Calculations on GeSi₂ (space group Imm2, no. 44) (at 1 GPa) with Tersoff (force field) (remark: without LO-TO splitting) yield a highest optical phonon frequency at Γ of 522 cm-1.

With GGA-PBE, we obtain for B₂AlN₃ (space group R3, no. 146) (remark: without LO-TO splitting) a highest optical phonon frequency at Γ of 1003 cm-1.

Calculations on calcium zirconium nickel boride (CaZrNi₆B) (space group P4mm, no. 99) with PET-OMat-S (machine-learned potential) (remark: without LO-TO splitting) yield a highest optical phonon frequency at Γ of 483 cm-1.

With SevenNet-l3i5 (machine-learned potential), we obtain for NaLiO2 (space group P63/mmc) (remark: without LO-TO splitting) a highest optical phonon frequency at Γ of 814 cm-1.

With revPBE, we obtain for Heusler AuAgZn₂ (remark: without LO-TO splitting) a highest optical phonon frequency at Γ of 183 cm-1.

With GGA-PBEsol, we obtain for zinc-blende AlP (space group F4̄3m, no. 216) (-3% biaxial strain in the (110) plane, other dimensions held) (remark: without LO-TO splitting) a highest optical phonon frequency at Γ of 469 cm-1. When unstrained AlP (zincblende, F-43m) is measured, the zone-centre TO phonon is 439.4 cm⁻¹ (single crystal).

Calculations on Ag3Bi (space group Pm-3m) with GGA-PBE (remark: doubtful: differences from other cells or methods may come from unequal k-meshes, smearings or other settings; without LO-TO splitting) yield a highest optical phonon frequency at Γ of 113 cm-1.

With GGA-PBE, we obtain for TiSiC₂ (space group P6₃mc, no. 186) (+1.6% biaxial strain in the (11-20) plane, other dimensions held) (remark: without LO-TO splitting) a highest optical phonon frequency at Γ of 745 cm-1.